{"formula": "CrHO₄Ti", "sg": "Pmc2₁", "xc": "HSE06, on the structure from r2SCAN+U", "high-frequency relative permittivity": 4.63}
{"formula": "strontium aluminate", "sg": "C2", "xc": "r2SCAN", "high-frequency relative permittivity": 2.76}
{"formula": "strontium gold oxide (SrAuO₂)", "sg": "C2/m", "xc": "PBE0", "high-frequency relative permittivity": 4.97, "frequency of the lowest Γ-point optical mode [cm^-1]": 65, "frequency of the highest optical mode at the Γ point (LO–TO splitting included) [cm^-1]": 674}
{"formula": "ordered Ge₀.₅Si₀.₅S₂", "sg": "I4̄", "xc": "r2SCANh", "high-frequency relative permittivity": 4.90, "frequency of the lowest Γ-point optical mode [cm^-1]": 114, "frequency of the highest optical mode at the Γ point (LO–TO splitting included) [cm^-1]": 572}
{"formula": "rock-salt ZnO", "sg": "Fm-3m", "xc": "B3LYP", "high-frequency relative permittivity": 4.48, "frequency of the lowest Γ-point optical mode [cm^-1]": 199, "frequency of the highest optical mode at the Γ point (LO–TO splitting included) [cm^-1]": 541, "experiment": "ZnO (wurtzite, P63mc): electronic permittivity 3.75"}
{"formula": "mercury beryllium telluride (Hg₃BeTe₄)", "sg": "P4̄3m", "xc": "r2SCAN", "high-frequency relative permittivity": 11.57}
{"formula": "AlGeO3", "sg": "P-31m", "xc": "HSE06", "high-frequency relative permittivity": 3.20, "frequency of the lowest Γ-point optical mode [cm^-1]": 203, "frequency of the highest optical mode at the Γ point (LO–TO splitting included) [cm^-1]": 865}
{"formula": "barium hafnium niobium oxide (Ba₃HfNb₄O₁₅)", "sg": "P4bm", "xc": "r2SCANh", "high-frequency relative permittivity": 4.65, "frequency of the lowest Γ-point optical mode [cm^-1]": 18, "frequency of the highest optical mode at the Γ point (LO–TO splitting included) [cm^-1]": 896}
{"formula": "potassium plumbate", "sg": "Cmc2₁", "xc": "r2SCANh", "high-frequency relative permittivity": 3.26, "frequency of the lowest Γ-point optical mode [cm^-1]": 77, "frequency of the highest optical mode at the Γ point (LO–TO splitting included) [cm^-1]": 634}
{"formula": "chalcopyrite AgGaS2", "sg": "I-42d", "xc": "HSEsol", "high-frequency relative permittivity": 5.93, "frequency of the lowest Γ-point optical mode [cm^-1]": 40, "frequency of the highest optical mode at the Γ point (LO–TO splitting included) [cm^-1]": 405, "experiment": "electronic permittivity 5.7 (chalcopyrite)"}
{"formula": "Li4Ta3NbO12", "sg": "R3", "xc": "r2SCANh", "high-frequency relative permittivity": 4.46, "frequency of the lowest Γ-point optical mode [cm^-1]": 122, "frequency of the highest optical mode at the Γ point (LO–TO splitting included) [cm^-1]": 927}
{"formula": "neodymium magnesium oxide (Nd₂MgO₄)", "sg": "Pnma", "xc": "r2SCAN", "high-frequency relative permittivity": 4.15, "frequency of the lowest Γ-point optical mode [cm^-1]": 37, "frequency of the highest optical mode at the Γ point (LO–TO splitting included) [cm^-1]": 695, "average polar-mode frequency ⟨ω⟩ [cm^-1]": 119}
{"formula": "scandium indium telluride (ScInTe₃)", "sg": "R3m", "xc": "r2SCAN", "high-frequency relative permittivity": 9.72}
{"formula": "barium metaniobate", "sg": "Pmma", "xc": "r2SCANh", "high-frequency relative permittivity": 4.93, "frequency of the lowest Γ-point optical mode [cm^-1]": -216, "frequency of the highest optical mode at the Γ point (LO–TO splitting included) [cm^-1]": 911}
{"formula": "calcium hafnium oxide (Ca₂Hf₃O₈)", "sg": "C2/m", "xc": "r2SCAN", "high-frequency relative permittivity": 3.60, "frequency of the lowest Γ-point optical mode [cm^-1]": 88, "frequency of the highest optical mode at the Γ point (LO–TO splitting included) [cm^-1]": 674}
{"formula": "calcium tantalum oxide (Ca₄Ta₂O₉)", "sg": "P2₁/c", "xc": "HSE06", "high-frequency relative permittivity": 3.76, "frequency of the lowest Γ-point optical mode [cm^-1]": 66, "frequency of the highest optical mode at the Γ point (LO–TO splitting included) [cm^-1]": 829}
{"formula": "Y3AlO6", "sg": "Cmc21", "xc": "r2SCAN0", "high-frequency relative permittivity": 3.38, "frequency of the lowest Γ-point optical mode [cm^-1]": 104, "frequency of the highest optical mode at the Γ point (LO–TO splitting included) [cm^-1]": 825}
{"formula": "AlB₂BiO₆", "sg": "R3̄", "xc": "PBE0", "high-frequency relative permittivity": 3.77, "frequency of the lowest Γ-point optical mode [cm^-1]": 118, "frequency of the highest optical mode at the Γ point (LO–TO splitting included) [cm^-1]": 1408}
{"formula": "Cd2ZnSe3", "sg": "Imm2", "xc": "HSEsol", "high-frequency relative permittivity": 6.22, "frequency of the lowest Γ-point optical mode [cm^-1]": 46, "frequency of the highest optical mode at the Γ point (LO–TO splitting included) [cm^-1]": 236}
{"formula": "thallium(I) molybdate", "sg": "C2", "xc": "r2SCANh", "high-frequency relative permittivity": 4.09, "frequency of the lowest Γ-point optical mode [cm^-1]": 20, "frequency of the highest optical mode at the Γ point (LO–TO splitting included) [cm^-1]": 924}
{"formula": "magnesium vanadium oxide (MgV₄O₁₀)", "sg": "Amm2", "xc": "HSE06, on the structure from r2SCAN+U", "high-frequency relative permittivity": 3.61}
{"formula": "orthorhombic ferric molybdate", "xc": "HSE06, on the structure from r2SCAN+U+rVV10", "high-frequency relative permittivity": 3.68}
{"formula": "sodium bismuth telluride (NaBiTe₂)", "sg": "Fd3̄m", "xc": "r2SCAN", "high-frequency relative permittivity": 12.02}
{"formula": "B2 strontium sulphide", "xc": "PBE0", "high-frequency relative permittivity": 5.02, "frequency of the lowest Γ-point optical mode [cm^-1]": 123, "frequency of the highest optical mode at the Γ point (LO–TO splitting included) [cm^-1]": 273, "experiment": "SrS (rock-salt, Fm-3m): electronic permittivity 4.36"}